Computed values

At the HSE12s level, LiPbTeF (#129) (under an applied pressure of 6 GPa) shows a calculated band gap of 1.5 eV.
At the r2SCAN+D3(BJ)-ATM level, RbMgAs3O6 (R3) shows a calculated band gap of 4.2 eV.
At the DFT-r2SCAN level, Li2TlAlSe2S2 (C2) shows a calculated band gap of 1.4 eV.
At the r2SCAN+rVV10 level, Ag3Co3Se5S (#8) (remark: doubtful: the gap is so narrow that the bands may be crossed or inverted) shows a calculated band gap of 0.1 eV.
According to HSE12s, CuAl7 (#47) (at the lattice parameters of AgAl7) has a calculated band gap of 0.0 eV.
According to DFT-HSE06, In3GaNAs3 (#8) has a calculated band gap of 0.0 eV.
According to GLLB-SC, ZnSiN2 (zinc silicon nitride) (#156) (under an applied pressure of 9 GPa) has a calculated band gap of 2.2 eV.
According to DFT-HSE06, FrKBr2 (#166) has a calculated band gap of 5.1 eV.
According to optB88-vdW, Mg3CdSSeTe2 (#8) has a calculated band gap of 1.5 eV.
At the HSE12s level, LuRuSn (#129) (at the lattice parameters of LaRuSn) shows a calculated band gap of 0.0 eV.
At the DFT-HSE06 level, Ru2Ni (#164) ((0001) in-plane biaxial strain of +2.4%, no out-of-plane cell relaxation) shows a calculated band gap of 0.0 eV.
According to DFT-r2SCAN, VTe2 (vanadium(IV) telluride) (#160) (at the lattice parameters of TaTe2) has a calculated band gap of 0.0 eV.
At the DFT-HSE06 level, Ga5P2AsSb2 (#119) shows a calculated band gap of 1.0 eV.
According to AM05, CaBiO2I (#107) (at the lattice parameters of PbBiO2I) has a calculated band gap of 1.7 eV.
According to OFR2, SrCu2O2 (#141) ((001) in-plane biaxial strain of +1.5%, no out-of-plane cell relaxation) has a calculated band gap of 1.9 eV. Measurements on unstrained SrCu2O2 (I41/amd) find a band gap of 3.3 eV (298 K).
According to TM, YNbSe4 (#88) has a calculated band gap of 0.5 eV.
According to DFT-HSE06, Ru5Ni (#187) (under an applied pressure of 20 GPa) has a calculated band gap of 0.0 eV.
At the HSE06+D3(BJ) level, In4Se3S (#160) (under an applied pressure of 2 GPa) shows a calculated band gap of 1.3 eV.
According to DFT-HSE06, Zr2CuB2 (#65) has a calculated band gap of 0.0 eV.
At the HISS level, MgZr2N (#12) (remark: doubtful) shows a calculated band gap of 0.0 eV.
At the rSCAN level, Zn6S3Se2Te (#156) ((0001) biaxial strain, ε = +1.5%) shows a calculated band gap of 0.8 eV.
At the DFT (LDA) level, Ta3MoAs4 (#5) shows a calculated band gap of 0.0 eV.
At the DFT-r2SCAN level, Hf2N2Se (Immm) (on the lattice of Hf2N2S) shows a calculated band gap of 2.4 eV.
According to LDA+SOC, NbSnS2Se2 (#187) (under an applied pressure of 2 GPa) has a calculated band gap of 0.0 eV.
According to DFT-PBEsol, BeZnGe2Sb3P (#1) (remark: doubtful: the gap is so narrow that the bands may be crossed or inverted) has a calculated band gap of 0.1 eV.
According to DFT-HSE06, Zn4PbGeO8 (#216) has a calculated band gap of 1.8 eV.
According to DFT-r2SCAN, Ga2Al2BiSb3 (C2) has a calculated band gap of 0.7 eV.
According to BLYP, In3AlPAs3 (#160) has a calculated band gap of 0.2 eV.
According to DFT-HSE06, IrPtCu2Al4 (#156) has a calculated band gap of 0.0 eV.
At the DFT-r2SCAN level, K3RbCdAs2 (R3m) shows a calculated band gap of 0.9 eV.
According to rev-vdW-DF2, Re5S6Se4 (#8) has a calculated band gap of 0.0 eV.
According to DFT-HSE06, ScWN3 (#161) has a calculated band gap of 2.5 eV.